Simulation summary

Ta at the Σ9 (221)[1-10] symmetric tilt grain boundary in fcc Cu, most stable site, one solute atom per 0.77 nm²
functional: r2SCAN
shortest Ta–Cu interatomic distance involving the solute: 2.45 angstrom
Ta solute charge from Bader analysis: 1.25 e
Voronoi volume of the Ta solute: 13.8 Å^3